Computed values

crystal & space group & method & E$_f$ [eV/atom] \\
\hline
Cu$_2$CdSiS$_4$ & No. 121 & DFT-HSE06 & -0.7 \\